α-tantalum hemicarbide, -0.8% (11-20) biaxial strain / r²SCAN / strain component in the direction normal to (11-20): 0.510 %
rhombohedral HfNbC2 in R-3m, +2% (11-20) biaxial strain / r²SCAN / strain component in the direction normal to (11-20): -0.999 %
In2S3 in R-3c, -2% biaxial strain in the (11-20) plane / HSE06 / strain component in the direction normal to (11-20): 2.033 %
trigonal indium(I) selenide (In2Se) in P-3m1, -1.5% (11-20) biaxial strain / r²SCAN / strain component in the direction normal to (11-20): 1.109 %
hexagonal Mg5ZnO6 in P-6m2, +2% (11-20) biaxial strain / r²SCAN / strain component in the direction normal to (11-20): -2.127 %
MoP in P-6m2, +2% biaxial strain in the (11-20) plane / r²SCAN / strain component in the direction normal to (11-20): -1.404 %
hexagonal Mn3Ge in P63/mmc, +2.4% biaxial strain in the (11-20) plane / r²SCAN / strain component in the direction normal to (11-20): -0.568 %
Cd3ZnSTe3 in R3m, +1.5% biaxial strain in the (11-20) plane / HSE06 / strain component in the direction normal to (11-20): -1.200 %
RaSr2Se3 in P-3m1, +2% biaxial strain in the (11-20) plane / r²SCAN / strain component in the direction normal to (11-20): -1.327 %
wurtzite MgSe in P63mc, +0.75% biaxial strain in the (11-20) plane / r²SCAN / strain component in the direction normal to (11-20): -0.735 %
BaSrAsI in R3m, -1.6% biaxial strain in the (11-20) plane / HSE06 / strain component in the direction normal to (11-20): 1.011 %
trigonal Ni2AgCuIn2 in P3m1, -1% (11-20) biaxial strain / r²SCAN / strain component in the direction normal to (11-20): 1.020 %